Calculated properties

Crystal & Case & Functional & Remark & Result \\
\hline
interstitial O in the Ru(10-11) subsurface & most favorable subsurface site in the 2.15–4.3 Å depth range for the most weakly adsorbed atom at a coverage of 10.6 O atoms per nm² (7 per supercell), the rest left on the surface & rev-vdW-DF2 & - & O local vibrational mode (LVM) frequency, lowest of three, host frozen 586 1/cm; O vibrational frequency (second highest of three modes, frozen lattice) 611 1/cm; highest of three vibrational eigenfrequencies with only the O atom free to move 732 1/cm \\
an extra O atom in amorphous Hf41Si11N48 & in one cell, at the most stable site, with nearby atoms Hf 2.04, Hf 2.04, Hf 2.22 Å away & r²SCAN & a learned potential made the glass & ν_min of the three O modes (host fixed) 242 1/cm; second-highest of the three vibrational frequencies of O in the frozen host 403 1/cm; vibration frequency of the stiffest of the three oxygen modes in a static host 630 1/cm \\
O/Cu(100) penetration TS & 5.1 at./nm² of adsorbed O (3 per simulation cell), path linking the weakest-bound atom's most stable surface and subsurface (to 2.15 Å depth) sites, others as surface spectators & rev-vdW-DF2 & - & lower transverse-mode frequency of oxygen in the rigid-lattice approximation 301 1/cm; larger of the two oxygen normal-mode frequencies transverse to the reaction path with the host immobilized 422 1/cm \\
subsurface interstitial O under the Si/Ti-terminated C54-TiSi2(131) surface & axes a < b < c, the most weakly bound atom of an adsorbed layer of 9.5 O atoms/nm² (7 per cell), with the others left on the surface, most stable site 2.15 to 4.3 Å deep & rev-vdW-DF2 & - & O local vibrational mode (LVM) frequency, lowest of three, host frozen 408 1/cm; O vibrational frequency (second highest of three modes, frozen lattice) 485 1/cm; highest of three vibrational eigenfrequencies with only the O atom free to move 512 1/cm \\